Relaxed structures from a DFT study of these cases:
- the reaction Cu* + I* + CH4(g) → Cu(CH3)* + HI(g) at a top Cu atom (originally bonded to 3 I) on CuI(110)
- the reaction Cu(CH3)* → Cu vacancy + Cu(CH3)(g) at a top Cu atom (originally bonded to 3 I) on CuI(110)
- the reaction Cu* + I* → Cu vacancy + CuI(g) at a top Cu atom (originally bonded to 3 I) on CuI(110)
- the reaction Cu* + I* + CH4(g) → Cu vacancy + Cu(CH3)(g) + HI(g) at a top Cu atom (originally bonded to 3 I) on CuI(110)
- the vacancy left by removing a top Cu atom (originally bonded to 3 I) and 1 I on CuI(110)
- the etch reaction CuI(s) + CH4(g) → Cu(CH3)(g) + HI(g) of bulk CuI (F-43m)
- a top Cu atom (originally bonded to 3 I) carrying 1 CH3 (the surface has 1 I fewer) on CuI(110)

They can include metastable forms and reference structures, such as a clean host or a free molecule. Learned potentials proposed many of the starting structures, and made any amorphous part.

A slab (CCu24H3I23), relaxed in r2SCAN+rVV10 with the first 12 atoms held:
51
Lattice="12.6817 0 0 4.2272 11.9565 0 0 0 27.5" pbc="T T F"
I 4.222 1.536 6
I 8.449 1.537 6.001
I 12.676 1.537 6
I 4.218 7.516 6.001
I 8.446 7.517 6
I 12.673 7.516 6.001
Cu 2.108 2.527 6.968
Cu 6.334 2.529 6.967
Cu 10.562 2.529 6.968
Cu 6.331 8.509 6.967
Cu 10.558 8.508 6.967
Cu 14.785 8.508 6.967
Cu 8.505 0.135 8.174
I 2.097 4.764 8.173
Cu 12.597 6.283 8.242
I 6.304 4.65 8.343
I 10.505 4.666 8.328
Cu 4.237 6.346 8.289
Cu 8.401 6.316 8.28
I 6.483 10.59 8.3
I 10.577 10.621 8.325
I 14.888 10.63 8.308
Cu 0.883 0.841 8.381
Cu 3.515 1.091 8.466
H 5.025 1.214 9.767
Cu 2.311 2.776 9.827
C 4.17 1.642 10.335
I 8.381 1.46 10.439
I 12.371 1.83 10.389
I 12.731 7.613 10.439
I 4.232 7.758 10.435
I 8.554 7.756 10.413
H 4.429 2.696 10.493
Cu 7.226 3.737 10.546
Cu 6.381 9.236 10.548
Cu 14.626 9.424 10.547
Cu 2.308 0.481 10.553
Cu 9.881 3.559 10.588
Cu 10.868 9.464 10.594
H 4.233 1.154 11.315
Cu 4.31 5.601 11.714
Cu 8.571 5.573 11.689
Cu 12.766 10.943 11.708
Cu 4.354 11.673 11.669
Cu 12.816 5.473 11.785
I 2.268 4.219 12.21
I 6.531 10.811 12.585
I 10.663 4.617 12.788
I 6.411 4.67 12.758
I 10.548 10.614 12.801
I 15.014 10.575 12.792

A slab (CCu24H3I23), relaxed in r2SCAN+rVV10 with the first 12 atoms held:
51
Lattice="12.6817 0 0 4.2272 11.9565 0 0 0 27.5" pbc="T T F"
I 4.222 1.536 6
I 8.449 1.537 6.001
I 12.676 1.537 6
I 4.218 7.516 6.001
I 8.446 7.517 6
I 12.673 7.516 6.001
Cu 2.108 2.527 6.968
Cu 6.334 2.529 6.967
Cu 10.562 2.529 6.968
Cu 6.331 8.509 6.967
Cu 10.558 8.508 6.967
Cu 14.785 8.508 6.967
Cu 8.609 0.215 8.205
Cu 0.147 0.264 8.218
Cu 4.199 6.249 8.223
I 10.612 10.701 8.179
I 2.082 4.642 8.341
I 6.33 4.7 8.259
I 10.539 4.683 8.308
Cu 12.639 6.287 8.282
Cu 8.435 6.357 8.316
I 6.428 10.632 8.329
I 14.896 10.616 8.32
Cu 4.833 1.106 8.462
H 3.272 1.441 9.695
Cu 6.071 2.654 9.94
C 4.154 1.623 10.341
I 8.559 1.748 10.273
I 4.175 7.625 10.406
I 8.398 7.829 10.419
I 12.604 7.821 10.371
I 12.668 1.47 10.5
Cu 11.176 3.565 10.54
Cu 13.83 3.744 10.544
Cu 10.562 9.603 10.498
Cu 5.841 0.287 10.555
Cu 14.884 9.316 10.574
Cu 6.073 9.443 10.584
H 4.045 2.667 10.666
H 3.965 1.011 11.235
Cu 12.341 11.57 11.532
Cu 8.259 5.638 11.65
Cu 12.497 5.614 11.63
Cu 4.033 10.758 11.721
Cu 4.123 5.534 11.82
I 6.23 4.274 12.278
I 10.382 4.688 12.692
I 14.419 10.602 12.736
I 10.251 10.804 12.725
I 1.95 4.694 12.757
I 6.259 10.616 12.801

A slab (CCu24H3I23), relaxed in r2SCAN+rVV10 with the first 12 atoms held:
51
Lattice="12.6817 0 0 4.2272 11.9565 0 0 0 27.5" pbc="T T F"
I 4.222 1.536 6
I 8.449 1.537 6.001
I 12.676 1.537 6
I 4.218 7.516 6.001
I 8.446 7.517 6
I 12.673 7.516 6.001
Cu 2.108 2.527 6.968
Cu 6.334 2.529 6.967
Cu 10.562 2.529 6.968
Cu 6.331 8.509 6.967
Cu 10.558 8.508 6.967
Cu 14.785 8.508 6.967
Cu 12.48 0.229 8.21
Cu 8.266 0.269 8.214
Cu 12.672 6.23 8.222
I 6.25 10.698 8.185
I 2.144 4.7 8.256
I 6.327 4.654 8.337
I 10.524 4.68 8.307
Cu 4.247 6.329 8.289
Cu 8.416 6.341 8.311
I 10.459 10.625 8.338
I 14.661 10.617 8.32
Cu 3.581 1.056 8.454
H 5.159 1.408 9.659
Cu 2.382 2.646 9.926
C 4.29 1.612 10.316
I 12.562 1.77 10.272
I 12.711 7.593 10.416
I 4.263 7.81 10.399
I 8.467 7.859 10.39
I 8.433 1.476 10.497
Cu 7.267 3.747 10.537
Cu 6.287 9.617 10.514
Cu 2.596 0.295 10.576
H 4.417 2.662 10.614
Cu 9.911 3.588 10.554
Cu 14.663 9.31 10.569
Cu 10.827 9.425 10.588
H 4.491 1.02 11.221
Cu 4.54 11.582 11.524
Cu 8.588 5.641 11.608
Cu 4.299 5.659 11.705
Cu 12.838 10.779 11.715
Cu 12.84 5.466 11.792
I 2.293 4.258 12.282
I 6.428 4.74 12.714
I 10.653 4.654 12.748
I 15.138 10.618 12.719
I 6.625 10.817 12.736
I 10.621 10.595 12.805

A slab (CCu24H3I23), relaxed in r2SCAN+rVV10 with the first 12 atoms held:
51
Lattice="12.6817 0 0 4.2272 11.9565 0 0 0 27.5" pbc="T T F"
I 4.222 1.536 6
I 8.449 1.537 6.001
I 12.676 1.537 6
I 4.218 7.516 6.001
I 8.446 7.517 6
I 12.673 7.516 6.001
Cu 2.108 2.527 6.968
Cu 6.334 2.529 6.967
Cu 10.562 2.529 6.968
Cu 6.331 8.509 6.967
Cu 10.558 8.508 6.967
Cu 14.785 8.508 6.967
Cu 0.144 0.181 8.165
Cu 8.547 0.227 8.231
I 6.342 4.705 8.241
Cu 12.697 6.264 8.242
I 10.613 10.678 8.224
I 2.121 4.663 8.31
I 10.587 4.679 8.313
Cu 4.244 6.321 8.275
Cu 8.479 6.304 8.274
I 6.45 10.616 8.343
I 14.86 10.611 8.322
Cu 4.953 0.966 8.473
H 3.218 1.602 9.434
Cu 6.145 2.65 9.905
C 4.008 1.852 10.163
H 4.006 2.944 10.249
I 8.638 1.758 10.297
I 12.674 1.466 10.428
I 4.156 7.723 10.439
I 8.344 7.702 10.43
I 12.64 7.7 10.395
Cu 10.482 9.174 10.351
Cu 13.83 3.733 10.488
Cu 11.021 3.473 10.557
Cu 14.698 9.4 10.587
Cu 6.118 9.458 10.635
Cu 5.362 0.535 10.829
H 3.616 1.477 11.132
Cu 13.011 11.453 11.473
Cu 8.277 5.523 11.699
Cu 12.47 5.492 11.664
Cu 4.129 5.574 11.752
Cu 4.417 11.194 11.882
I 6.184 4.227 12.252
I 10.67 10.852 12.343
I 1.988 4.635 12.71
I 6.684 10.731 12.737
I 10.384 4.602 12.769
I 14.886 10.524 12.862
